Calculated properties

hydroxylated rutile-SnO2(110) carrying 4.7 terminal OH nm⁻² and 4.7 bridging OH nm⁻², reaction O-Sn(NMe2)3* → O-SnH(NMe2)2* + MeN=CH2 (β-hydride elimination; following O-H* + Sn(NMe2)4 → O-Sn(NMe2)3* + HNMe2; the grafted Sn is bonded to one O and one OH of the surface), surface cell area 1.29 nm² by r2SCAN+rVV10 (remark: other bonds change too; sensitive to the slab's thickness) => Bader charge of the reacting Sn atom at the transition state 2.25 e, Bader charge of the reacting N atom at the transition state -1.26 e, Bader charge of the reacting C atom at the transition state 0.57 e, Bader charge of the reacting H atom at the transition state -0.26 e
(101) surface of α-cristobalite SiO2 with a single-silanol density of 4.9 nm⁻², etch step (*O)2SnF2 + H2O(g) → (*O)SnF2(OH) + *OH (H2O breaking the Sn-O back bond; once the site has reacted with 1 HF; Sn in place of the reacting Si atom; the site also has a dative bond to *OH), 1.63 nm² supercell by r2SCAN+rVV10 (remark: the saddle covers only part of the step; charges from the smooth valence density) => Bader charge of the reacting Sn atom at the transition state 2.68 e, Bader charge of the reacting H atom at the transition state 0.64 e